First-principles data

With HISS, we obtain for V_O near the a-Al$_2$O$_3$/bixbyite-In$_2$O$_3$(001) interface (interface 1, depth 4.0 Å into a-Al$_2$O$_3$, 3 aluminum neighbors) (remark: one site in one model; one charge is only metastable; includes a wider rearrangement of the stack; not converged with the cell's size; a lower structure may be missing; the same calculation in HSE06 missed its lab check) a transition level above valence band of bixbyite In2O3 (+2/+1) of 4.87 eV and a transition level above valence band of bixbyite In2O3 (+2/0) of 4.31 eV.